Simulation summary

Task: estimate the r²SCAN result for BaAg<sub>2</sub>Ga<sub>2</sub> [P4/nmm].
Answer: formation energy per atom -0.29 eV/atom

Task: estimate the r²SCAN result for LaRhPd<sub>2</sub>Ga<sub>4</sub> [R-3m].
Answer: cell volume per atom 17.8 Å³/atom

Q: What does r²SCAN give for Ba2RuNbO6 [Fm-3m]?
A: The principal component of the electric field gradient at the barium site is 0.00 ×10²¹ V/m², the principal component of the electric field gradient at the ruthenium site is 0.00 ×10²¹ V/m², the principal component of the electric field gradient at the niobium site is 0.00 ×10²¹ V/m², the principal component of the electric field gradient at the oxygen site is 5.64 ×10²¹ V/m², the electric field gradient asymmetry η at the oxygen nucleus is 0.00 and the O quadrupolar coupling constant C<sub>Q</sub> (absolute value) is 3.49 MHz.

Task: estimate the r²SCAN result for Na<sub>2</sub>MgZnF<sub>6</sub> [P2<sub>1</sub>/c].
Answer: Mg quadrupolar coupling constant C<sub>Q</sub> (absolute value) 0.623 MHz, position of the highest-frequency peak in the magnesium NQR spectrum 0.167 MHz, principal component of the electric field gradient at the zinc site 0.43 ×10²¹ V/m², electric field gradient asymmetry η at the zinc nucleus 0.91, Zn quadrupolar coupling constant C<sub>Q</sub> (absolute value) 1.28 MHz and position of the highest-frequency peak in the zinc NQR spectrum 0.343 MHz

Task: estimate the r²SCAN result for ThRh2B2C [I4/mmm].
Answer: ω<sub>p</sub> 4.29 eV, root-mean-square Fermi velocity 7.22 ×10⁵ m/s, bulk resistivity × electron mean free path 19.8 ×10⁻¹⁶ Ω m², ω<sub>p</sub>,min 3.99 eV, plasma frequency along the direction where it is highest 4.83 eV and electrical resistivity times electron mean free path (ρ·λ) for transport along the best axis 15.6 ×10⁻¹⁶ Ω m²

Q: What does r2SCAN+rVV10 give for CH<sub>4</sub>CsN<sub>3</sub> [Pnma]?
A: The a-axis hole effective mass is 1.7 m₀, the c-axis hole effective mass is 3.1 m₀ and the hole effective mass along b is 5.0 m₀.

Task: estimate the r²SCAN result for SrCaAu<sub>2</sub>In<sub>4</sub> [Amm2].
Answer: formation energy per atom -0.63 eV/atom

Task: estimate the r²SCAN result for La3Cu2Ga9 [Immm].
Answer: width of the energy range where the principal components of Re ε differ in sign 0.00 eV and interband ε<sub>2</sub> averaged over 800–2500 nm 41

Q: What does r2SCAN+rVV10 give for BaAgInBi<sub>2</sub> [I-4m2]?
A: The absorption cross section per unit volume of a small sphere in water from 400 to 700 nm is 10 μm²/μm³ and the absorption cross section per unit volume of a small sphere in water from 700 to 1350 nm is 3.2 μm²/μm³.

Task: estimate the r2SCAN shifted to the HSE06 gap result for NaLaZr2O6 [Imm2].
Answer: long-wavelength refractive index 2.02, optical permittivity ε<sub>opt</sub> 4.07, RI at 589 nm 2.06, optical birefringence (λ → ∞) 0.024, birefringence (λ = 589 nm) 0.025 and Abbe's number 35

Task: estimate the r²SCAN result for ScHfFe<sub>4</sub> [F-43m].
Answer: unscreened Drude plasma energy 3.33 eV, lowest plasmon energy 17.03 eV, localised surface plasmon Q factor (−ε<sub>1</sub>/ε<sub>2</sub>) for 633 nm light 0.06, total solar absorptance of an opaque surface 41 %, daylight transmittance of a 10 nm film 18 % and interband ε<sub>2</sub> averaged over 800–2500 nm 41

Task: estimate the r²SCAN result for Mn<sub>2</sub>NiN [P6<sub>3</sub>/mmc].
Answer: absorption cross section per unit volume of a small sphere in water from 400 to 700 nm 16 μm²/μm³ and absorption cross section per unit volume of a small sphere in water from 700 to 1350 nm 5.2 μm²/μm³

Q: What does r²SCAN give for FeCu<sub>3</sub> [P-6m2]?
A: The Fermi-level density of states is 0.42 per eV per atom.

Q: What does r²SCAN give for SrLaPt<sub>2</sub> [P2<sub>1</sub>/m]?
A: The interband ε<sub>2</sub> at 0.5 eV is 39, the interband ε<sub>2</sub> at 0.75 eV is 14, the interband ε<sub>2</sub> at 1 eV is 11, the interband ε<sub>2</sub> at 1.25 eV is 10, the interband ε<sub>2</sub> at 1.5 eV is 12 and the interband ε<sub>2</sub> at 2 eV is 15.

Q: What does r²SCAN give for YPd<sub>6</sub>Au<sub>2</sub> [P4<sub>2</sub>/mnm]?
A: The yttrium 4d density of states at the Fermi energy per eV per yttrium atom is 0.23, the palladium 4d density of states at the Fermi energy per eV per palladium atom is 0.36 and the gold 5d density of states at the Fermi energy per eV per gold atom is 0.084.

Task: estimate the r²SCAN result for NdMn<sub>12</sub> [I-4m2].
Answer: unscreened Drude plasma energy 1.18 eV, minimum Drude plasma frequency over polarization directions 0.89 eV, lowest plasmon energy 13.00 eV, total solar absorptance of an opaque surface 47 %, daylight transmittance of a 10 nm film 28 % and width of the energy range where the principal components of Re ε differ in sign 0.00 eV

Task: estimate the r²SCAN result for Hf<sub>2</sub>Al [I4/mcm].
Answer: interband ε<sub>2</sub> at 0.5 eV 48, interband ε<sub>2</sub> at 0.75 eV 35, interband ε<sub>2</sub> at 1 eV 26, interband ε<sub>2</sub> at 1.25 eV 21, interband ε<sub>2</sub> at 1.5 eV 18 and interband ε<sub>2</sub> at 2 eV 14

Task: estimate the r²SCAN result for Mn2Pd3Pt [Cmmm].
Answer: manganese 3d density of states at the Fermi energy per eV per manganese atom 0.14, palladium 4d density of states at the Fermi energy per eV per palladium atom 0.25 and platinum 5d density of states at the Fermi energy per eV per platinum atom 0.42

Q: What does r2SCAN+U give for CuCo<sub>2</sub>F<sub>6</sub> [P4<sub>2</sub>/mnm]?
A: The NN Cu–F separation is 1.92 Å and the NN Co–F separation is 1.98 Å.

Q: What does r²SCAN give for Ti<sub>2</sub>W<sub>3</sub> [R-3m]?
A: The d(log moment)/d(log volume) is 11.4 and the B is 223 GPa.

Task: estimate the HSE result for GaZrF<sub>5</sub> [P2<sub>1</sub>/c].
Answer: theoretical electronic band gap 4.33 eV

Q: What does r²SCAN give for SrLaRh<sub>2</sub>O<sub>6</sub> [Pmn2<sub>1</sub>]?
A: The NN Rh–O separation is 2.02 Å, the NN La–O separation is 2.38 Å and the NN Sr–O separation is 2.42 Å.

Q: What does r²SCAN give for BaIrGa3 [Pm-3m]?
A: The barium 5d density of states at the Fermi energy per eV per barium atom is 0.31, the iridium 5d density of states at the Fermi energy per eV per iridium atom is 0.38, the gallium 4s density of states at the Fermi energy per eV per gallium atom is 0.014 and the gallium 4p density of states at the Fermi energy per eV per gallium atom is 0.17.

Q: What does r²SCAN give for BaMg<sub>2</sub>Ag<sub>2</sub> [I4/mmm]?
A: The C<sub>11</sub> is 50.5 GPa, the C<sub>12</sub> is 30.8 GPa, the C<sub>13</sub> is 32.2 GPa, the C<sub>33</sub> is 55.4 GPa, the C<sub>44</sub> is 19.0 GPa and the C<sub>66</sub> is 16.3 GPa.